r2SCAN predicts that monoclinic Zr2TiNi2Pd2As4 (Pm) has a main component Vzz of the EFG tensor at Ti of -2.20 ×10²¹ V/m², a titanium electric field gradient (EFG) asymmetry parameter of 0.55, a Ti quadrupolar coupling magnitude of 13.1 MHz and a highest Ti NQR frequency of 2.73 MHz.

r2SCAN predicts that hexagonal Sc6VBi2 (P-62m) has a main component Vzz of the EFG tensor at V of 3.79 ×10²¹ V/m², a vanadium electric field gradient (EFG) asymmetry parameter of 0.00, a V quadrupolar coupling magnitude of 4.77 MHz, a highest V NQR frequency of 1.02 MHz, a main component Vzz of the EFG tensor at Bi of 1.66 ×10²¹ V/m² and a bismuth electric field gradient (EFG) asymmetry parameter of 0.00.